Computed values

* a bilayer of α-In2Se3-type Ga2Te3 (fourfold side down) on α-In2Se3-type Ga2Te3 (fourfold side up) in AcBbA BcCaB stacking, sites lettered from the bottom, anions in capitals: r²SCAN+rVV10 (remark: not checked against measurements; a layer's own planes slip at some shifts, so it may keep its form only by symmetry) interlayer spacing between the facing atomic planes 3.530 Å, electrostatic potential step (vacuum above minus below) -37.6 mV, interlayer shear mode of rigid layers 10.6 cm-1, interlayer breathing mode of rigid layers 18.4 cm-1, mean electrostatic potential at the upper layer's atoms minus the lower's -39.7 mV, electron transfer from the lower layer to the upper 1.13 ×10¹² cm⁻²
* sublimation Al2(C11H21N3Si2)2(Me)2(s) → Al2(C11H21N3Si2)2(Me)2(g) (C11H21N3Si2 has SMILES C[Si](C)(C)N=c1cccc([N-][Si](C)(C)C)[n-]1), P21/c molecular crystal with 4 formula units in the primitive unit cell: r²SCAN-D4//rev-vdW-DF2 (remark: the same calculation in rev-vdW-DF2 missed its lab check on differences between like compounds) static sublimation energy (no vibrations) 139.4 kJ/mol, sublimation enthalpy at 298 K (estimated as the static energy minus 2RT) 134.4 kJ/mol, D4 dispersion part of the static sublimation energy 109.0 kJ/mol
* amorphous InGaZnO4 (cooled at 270 K/ps), O atom (neighbours Ga at 1.82 Å (which has 4 O), Ga at 1.86 Å (4 O), Zn at 1.98 Å (5 O); 3.28 Å from the defect) at an O vacancy (charge 0; the missing O was bonded to 2 In and 2 Zn; nearest metals In at 1.4 Å, Zn at 2.0 Å, Zn at 2.0 Å, Zn at 3.3 Å and Ga at 3.3 Å): r²SCAN with a full core hole (remark: such values missed their lab check; a learned potential made the glass; the structure isn't a minimum in HSE06; includes a lasting rearrangement of the glass) shift of the onset of the O K-edge absorption (relative to the same atom without the defect) 0.20 eV, shift of the centroid of the O K-edge absorption (relative to the same atom without the defect) 0.26 eV
* In-Ga-Zn oxide (amorphous, 1:3:2 metal atomic ratio), O atom (bonded to 1 In, 1 Ga and 1 Zn; 1.61 Å from the defect) at interstitial H (charge -1; as a hydroxyl; nearest metals Ga at 2.5 Å, Zn at 2.5 Å, Zn at 2.6 Å, Ga at 2.7 Å and In at 2.9 Å): LAK on r²SCAN geometries (remark: such values missed their lab check; a learned potential made the glass; metals trap two of the electrons, and in HSE06 such forms are almost never as stable as charge +1; includes a lasting rearrangement of the glass) quadrupole coupling C_Q of ¹⁷O 3.50 MHz
* Cr3Si (amorphous), quenched from the melt, spins initialised parallel, no thermal vibrations, 1/ρ = 1/ρ↑ + 1/ρ↓: LDA + Kubo-Greenwood on PBEsol geometries (remark: the same calculation in PBEsol missed its lab check on glasses; spin mixing could raise it; from only one cell; a learned potential made the glass) residual resistivity 140 μΩ cm
* HfO2:Sr,Mo (6.25 and 6.25 cat%, respectively) in the monoclinic P21/c phase, zero stress, one Hf28Sr2Mo2O64 special quasirandom structure (SQS): HSE06 on r²SCAN+rVV10 geometries (remark: not checked against measurements) highest filled level relative to the polar Pca21 phase's (aligned at the anions) 0.02 eV, lowest empty level relative to the polar Pca21 phase's (aligned at the anions) -0.14 eV
* a-GaZnO (Ga:Zn = 1:5), Zn atom (bonded to 4 O; 3.96 Å from the defect) at an O vacancy holding one H (charge +1; as H on metal; the missing O was bonded to 1 Ga and 2 Zn; nearest metals Zn at 1.7 Å, Zn at 1.9 Å, Ga at 2.4 Å, Zn at 2.8 Å and Zn at 2.8 Å): LAK on r²SCAN geometries (remark: such values missed their lab check; a learned potential made the glass) quadrupole coupling C_Q of ⁶⁷Zn 24.5 MHz
* shorted thin-film capacitor of wurtzite-structured Ga0.67Sc0.33N(0001) with Al-terminated IrAl(001) as top and bottom electrodes, 8 cation planes thick, ordered alloy with zigzag chains of the rarer cation, CsCl-type IrAl strained to fit the film, abrupt single-domain model, at the interface that the polarization points away from: r²SCAN+rVV10 (remark: not checked against measurements) areal density of contacts from the film's N to the electrode's Al 10.6 per nm², shortest length of contacts from the film's N to the electrode's Al 1.87 Å, mean length of contacts from the film's N to the electrode's Al 1.92 Å, areal density of contacts from the film's Sc to the electrode's Al 9.4 per nm², shortest length of contacts from the film's Sc to the electrode's Al 2.82 Å, mean length of contacts from the film's Sc to the electrode's Al 3.12 Å
* monoclinic zirconium dioxide in P2_1/c, No. 14, pair made of silicon substituting for zirconium and silicon substituting for zirconium, charge +1, spin 1/2, about C1 symmetry, nucleus: Si with 6 O at 1.77 to 1.90 Å, part of the defect, 5.01 Å from the atom with the most spin: HSE (remark: the isotropic part lacks core polarization) principal ²⁹Si hyperfine value (smallest in size) 0.01 MHz, principal ²⁹Si hyperfine value (middle in size) 0.03 MHz, principal ²⁹Si hyperfine value (largest in size) -0.68 MHz
* the aqueous cleavage of the Ga-N bond of Ga(OH)F(H2O)-NHGa(OH)2(H2O) (a cluster model of GaN) by OH⁻, 3 further explicit waters, etchant at 1 mol/L, hydrolysis: ωB97M-V/C-PCM//B3LYP-D4 (remark: this method missed its lab check; the metal has fewer neighbors than in many solids, so may react far more easily than its film; the metal may hold too few waters; ωB97M-V's barriers on metals are below measured ones; forms with a further bridge, which can be much lower, were left out) Gibbs energy barrier at 25 °C (largest rise from the reactants or any minimum reached first) 43.3 kJ/mol, log10 of the Eyring rate per bond in s⁻¹ (25 °C, 1 mol/L of etchant) 5.2
* low quartz (silicon dioxide), pair made of carbon substituting for silicon and interstitial fluorine, total spin moment of 1 μB in the -2 charge state and 0 μB in the -3 charge state: r²SCAN (remark: it has rearranged away from the named sites; the pair isn't bound at some charges; an unsure charge correction; the carrier changes its orbital on the way; one vibration describes it poorly; from an extrapolated curve; such barriers missed their lab check, and real ones can be far lower) Marcus capture barrier (electron capture at charge -2) 0.57 eV, classical capture barrier from the configuration-coordinate curves (hole capture at charge -3) 1.61 eV, Marcus capture barrier (hole capture at charge -3) 0.74 eV
* single iron atom on the (0001) face of zinc: transition-state theory on RPBE with r²SCAN+rVV10's prefactor (remark: the same calculation in r2SCAN+rVV10 missed its lab check on barriers; only a scale, as the barrier is under 3 kT) rate per path of hopping in the easiest direction (400 °C) 2.1e+11 s⁻¹
* OH-terminated Si(111) (one OH per top-layer Si), etch step (*Si)3Si(OH) + H2O(g) → (*Si)2Si(OH)2 + *SiH (H2O breaking the Si-Si back bond), supercell cross-section 1.15 nm²: r²SCAN+rVV10 change in the cell's outward dipole (at the transition state, from the surface before the step) 0.04 e Å, Hirshfeld charge of the reacting O atom (at the transition state) -0.17 e, Hirshfeld charge of the reacting H atom (at the transition state) 0.05 e, change in the cell's outward dipole (with the products adsorbed, from the surface before the step) -0.17 e Å
* AlN (aluminum nitride), pair made of hafnium substituting for aluminum and zinc substituting for aluminum, charge +1, spin 1/2, about Cs symmetry, nucleus: N with 4 Al at 1.89 to 1.90 Å, 2.92 Å from the atom with the most spin: HSE net p spin on the atom (in its PAW sphere) 0.036 electrons
* a Si dangling bond (backed by two C and one O) with added H near the interface of SiO2 on 3C-SiC(001), 0.7 Å into the 3C-SiC from interface 1: r²SCAN (remark: one site in one model; a lower structure may be missing; the same calculation in HSE06 missed its lab check) passivation reaction energy (negative if exothermic) exchanging atoms with H2 molecules (Fermi level at mid-gap of 3C-SiC) -1.32 eV
* rearranged form of bare monoclinic HfO2(001), then modified (O replaced by 2 F: 8.5 per nm²), recoil ejection of F from the surface, kick along the outward normal to the F atom, which has 3 F-Hf bonds to the surface and lies 2.54 Å below the highest atom, 1.06 nm² cell at 0 K, one trajectory after a recoil of 16.88 eV: r²SCAN molecular dynamics kinetic energy of the F along the normal (at 45.11 fs) 1.81 eV, kinetic energy of the F along the normal (at 58.26 fs) 1.36 eV, kinetic energy of the F along the normal (at 72.76 fs) 1.14 eV, kinetic energy of the F along the normal (at 88.09 fs) 1.06 eV
* bare Co(0001), reaction F* + SiMe3* → SiMe3F (ligand's removal by a reducing agent's fragment; following SiMe3F → SiMe3* + F*; the grafted Si is bonded to three Co of the surface), 0.84 nm² cell: r²SCAN+rVV10 (remark: not checked against measurements; a lower path may exist; its electronic state is in doubt) reverse barrier (from the adsorbed products) 1.10 eV
* regular Si-O bond near the interface of HfSiO4 on Si(001), 0.1 Å into the Si from interface 1, the upper (001) face of Si against HfSiO4, total charge 0, reaction: Si-O + H2 → Si-H + H-O: r²SCAN (remark: one path at one site in one model; not checked against measurements) energy of the initial state relative to the neutral site alone and H2 in the gas 0.21 eV, energy of the transition state relative to the neutral site alone and H2 in the gas 2.35 eV, energy of the final state relative to the neutral site alone and H2 in the gas 1.33 eV
* HfSiO4 (hafnium orthosilicate) in I4_1/amd, No. 141, pair made of lanthanum substituting for hafnium and a silicon-on-hafnium antisite defect, charge -2, spin 1/2, about C1 symmetry, nucleus: O with 2 Si at 1.64 to 1.77 Å and 1 La at 2.41 Å, 1.77 Å from the atom with the most spin: DD-PBE0 on HSE06 geometries isotropic ¹⁷O hyperfine coupling a -46.2 MHz, axial ¹⁷O hyperfine coupling b (A∥ = a + 2b) -9.01 MHz, quadrupole coupling eQVzz/h of ¹⁷O -5.06 MHz, net spin on the atom (in its Voronoi cell) 0.055 electrons
* IrAl in Pm-3m, No. 221, vacancy-mediated migration of lithium, on the Al sublattice, in a pair with one Al vacancy: RPBE on r²SCAN geometries (remark: not checked against measurements; may not be converged with the cell's size) solute-vacancy binding energy (positive if they attract) -0.28 eV
* Mo at the Σ9 (114)[1-10] symmetric tilt grain boundary in fcc Rh, substituting for Rh, 3.26 solute atoms per nm²: PBEsol + Landauer transport (remark: the same calculation in r2SCAN missed its lab check on pure metals' clean boundaries; may not be converged) specific resistance added to the clean boundary's 0.075 fΩ m², specific resistance 0.494 fΩ m², mean electron reflection probability 53.8 %, Landauer conductance per area 1.088 ×10¹⁵ S/m²
* clean Ta(110), N atom (in C4H12NSi; bonded to 2 C and Si, and to Ta of the surface) of reacted SiMe2(NMe2)2 (split into C4H12NSi (on Ta), C2H5N (on Ta) and H (on Ta)), 0.81 nm⁻² coverage: r²SCAN on r²SCAN+rVV10 geometries (remark: other products may be lower) Bader charge of N (ground state) -1.50 e, Bader charge of N (with the core hole, counting its charge) -1.32 e, adsorbate's gain of Bader electrons with the core hole (which overstates the charge transfer) 0.61
* reaction Ru(dmpd)2* + O* → Ru(CH3C(CH2)CC(CH2)CH3)(dmpd)* + OH* on Ru(10-11), dmpd: 2,4-dimethylpentadienyl: r²SCAN+rVV10//rev-vdW-DF2 (remark: this method puts whole depositions too far uphill; close to its periodic image, so may depend on the cell's size) reaction energy (each species adsorbed separately) -3.30 eV
* HfO2/Si(001) interface, O atom (bonded to 1 H at 0.97 Å, 1 Si at 1.76 Å and 1 Hf at 2.22 Å; bonded to the added H; 0.8 Å into the amorphous HfO2 from the interface) at an O vacancy with added H (charge +3; 0.5 Å into the amorphous HfO2 from the interface) in a stack: r²SCAN ΔSCF on HSE06 geometries (remark: atoms' shifts narrowly missed their lab check; one small model of the interface; includes a wider rearrangement of the stack; atoms move off their sites; the passivant doesn't stay bonded at the defect) core-level O 1s binding-energy shift (relative to the same atom without the defect) 3.95 eV